Computed values

gas-phase dissociative electron attachment e⁻ + iPrOH → iPr⁻ + OH, parent molecule: isopropanol by PBE0-D3(BJ)//ωB97X-D3(BJ) (remark: not checked against measurements) → thermochemical reaction threshold ΔE(0 K) 4.25 eV
the gas-phase dissociative electron attachment e⁻ + TaO2F → TaOF + O⁻ by r2SCAN-D4//ωB97X-D3(BJ) (remark: not checked against measurements) → thermochemical reaction threshold ΔE(0 K) 5.45 eV